At the RPBE on r2SCAN geometries level, the recoil ejection of H from the surface of Si(111), with one CH3 on each top Si atom (H knocked outward at 0° to the surface normal, no atom higher, 1 H-C bond to the substrate, 1.15 nm² supercell at 0 K) (remark: the same calculation in r2SCAN missed its lab check on differences between elements' cohesive energies) shows an energy to remove a neutral H atom to infinity without relaxation of 4.52 eV.